Simulation summary

DFT-r2SCAN run on ScSi (Cmcm), interstitial Cl (remark: not checked against measurements) finished: relative formation energy of Cl (most stable site = 0) under extreme Sc-rich conditions, at which a native defect forms at no energy cost = 3.61 eV, relative formation energy of Cl (most stable site = 0) under extreme Si-rich conditions, at which a native defect forms at no energy cost = 0.89 eV, formation energy relative to the most stable Cl site, at the midpoint of the chemical potential range = 1.81 eV